Compound	Theory	Remark	Result
surface reaction Pt(PF3)3(a) → Pt(PF3)2(a) + PF3(a) over Si-terminated PtSi(011) (axes b < a < c)	harmonic transition-state theory on optB88-vdW//rev-vdW-DF2	the same calculation in rev-vdW-DF2 missed its lab check on barriers	log10 of the forward rate constant in s⁻¹ at 200 °C 9.9; log10 of the forward rate constant in s⁻¹ at 300 °C 10.5; log10 of the forward rate constant in s⁻¹ at 400 °C 11.0; lg(k_rev/s⁻¹) at 300 °C, site-normalised, unit coverages 8.7
the gas-phase dissociation In(O2CH) → In + O2CH	B2GP-PLYP-D3(BJ)//ωB97X-D3(BJ)	not checked against measurements	bond dissociation energy D_0 4.66 eV